First-principles data

formula & space group & case & theory & remark & electron-phonon resistivity at 300 K [μΩ-cm] & measured \\
\hline
Ti6PdCd & Pm-3 & - & r²SCAN & - & 68 & - \\
PtPdAgGa & P4mm & on the lattice of PtPdAgAl & GGA-PBEsol & - & 4 & - \\
TiRh$_{2}$Zn & Pmmm & - & GGA-PBEsol & - & 19 & - \\
ZrNiB$_{4}$ & Cmmm & - & r²SCAN & - & 27 & - \\
La$_{2}$GaSi$_{2}$ & P4/mbm & same cell size and shape as Y$_{2}$GaSi$_{2}$ & GGA-PBEsol & - & 50 & - \\
Sc$_{2}$WB$_{6}$ & P6/mmm & - & r²SCAN & - & 13 & - \\
ZrAuInSn & Pmmm & - & GGA-PBEsol & - & 21 & - \\
NbO & Pm-3m & +0.5% uniaxial strain along [111] & r²SCAN & - & 19 & unstrained NbO (NaCl type, Pm-3m): resistivity = 13 μΩ cm (300 K) \\
Sr$_{2}$CaCu & P4mm & same cell size and shape as Sr$_{2}$CaAu & GGA-PBEsol & - & 26 & - \\
CuAl$_{5}$ & P$\bar{1}$ & same cell size and shape as AgAl$_{5}$ & GGA-PBEsol & - & 8 & - \\
HfZrGa$_{2}$ & Amm2 & - & r²SCAN & - & 24 & - \\
Mo2Al & Cmcm & - & r²SCAN & - & 19 & - \\
Sr3InO & Pm-3m & - & r²SCAN & - & 75 & - \\
HfV$_{4}$Mo$_{3}$ & P4/mmm & - & GGA-PBEsol & - & 26 & - \\
LaAgGa$_{2}$Al & Imm2 & - & GGA-PBEsol & - & 22 & - \\
CoSnSi & P2$_{1}$/m & - & GGA-PBEsol & - & 25 & - \\
MgYPdAg & R3m & same cell size and shape as MgLaPdAg & r²SCAN & - & 21 & - \\
RuPdZnGa & Pmmm & - & GGA-PBEsol & - & 7 & - \\
Mo$_{7}$Ge & Pm$\bar{3}$ & - & GGA-PBEsol & - & 51 & - \\
Hf$_{2}$Cu$_{2}$Si$_{2}$AsP & P4mm & - & r²SCAN & - & 16 & - \\
Sr2Ca & R-3m & - & GGA-PBEsol & - & 30 & - \\
La$_{2}$ZnO$_{2}$ & I4/mmm & - & r²SCAN & doubtful & 72 & - \\
LaPt$_{2}$Cd$_{2}$ & I4/mmm & - & GGA-PBEsol & - & 20 & - \\
Be$_{5}$Cu & F$\bar{4}$3m & same cell size and shape as Be$_{5}$Pd & GGA-PBEsol & - & 9 & - \\